First-principles data

α-quartz silicon(IV) oxide (No. 154), Si-site Ir, charge +1, atom: Si with 4 O at 1.59 to 1.69 Å, 3.2 Å from the defect by r²SCAN ΔSCF (remark: such values missed their lab check; the frozen core may make Si's shifts 10 to 20% too large) => ΔBE(Si 2p) vs. defect-free bulk 1.01 eV, initial-state Si 2p binding-energy shift with respect to the pristine crystal 1.25 eV, final-state contribution to the Si 2p core-level shift relative to the perfect crystal -0.24 eV
4H-SiC (P63mc), vacancy of C, 4H polytype, charge -2, on the C site with 4 Si at 1.89 Å, atom: Si with 3 C at 1.90 to 1.97 Å and 1 Si at 2.46 Å, 1.9 Å from the defect by r²SCAN ΔSCF (remark: such values missed their lab check; the frozen core may make Si's shifts 10 to 20% too large) => Si 2p BE shift referenced to the same crystallographic site in the pristine host -1.73 eV, Si 2p binding energy minus its site-averaged value in the defect-free lattice -1.71 eV, initial-state Si 2p binding-energy shift with respect to the corresponding site in the pristine crystal -1.37 eV, core-hole screening component of the silicon 2p XPS chemical shift vs. the same crystallographic site in the defect-free crystal -0.36 eV
β-trisilicon tetranitride, pair made of Si-site B and a missing N atom, charge +2, on the N site with 3 Si at 1.73 Å, atom: Si with 3 N at 1.66 Å, 2.4 Å from the defect by PBEsol ΔSCF on r²SCAN geometries (remark: such values missed their lab check; the frozen core may make Si's shifts 10 to 20% too large) => ΔBE(Si 2p) vs. defect-free bulk 1.62 eV
SiO2/Si(001) stack (structure 3), Si atom (bonded to 1 Cl at 2.07 Å and 3 Si at 2.30 to 2.37 Å; bonded to the added Cl; 0.9 Å into the Si from the interface) at a Si dangling bond (backed by three Si, a centre of the Pb family) with added Cl (charge 0; 0.2 Å into the Si from the interface) in a stack by PBEsol ΔSCF on HSE06 geometries (remark: atoms' shifts narrowly missed their lab check; one small model of the interface; the frozen core made Si's shifts 12% too large in test molecules) => Si 2p chemical shift relative to the same atom in the absence of the defect 0.65 eV, Si 2p chemical shift due to initial-state effects, relative to the same atom in the defect-free system 0.68 eV, final-state relaxation contribution to the Si 2p BE shift vs. the same atom with no defect -0.03 eV